DFT results

The reaction [CH3S]* + Hf(NMe2)4 → NMe2* + [CH3S]Hf(NMe2)3 (Hf(NMe2)4 = tetrakis(dimethylamido)hafnium) at a full inhibitor layer of methanethiol (bound by MeSH → CH3S* + ½ H2; 6.1 per nm²), less one molecule per cell, on clean Cu(111) surface (1.48 nm² cell) was studied in r²SCAN+rVV10, where its Bader charge of the reacting Cu atom at the transition state equals 0.24 e, its Bader charge of the reacting S atom at the transition state equals -0.52 e, its Bader charge of the reacting Hf atom at the transition state equals 2.38 e and its Bader charge of the reacting N atom at the transition state equals -1.11 e.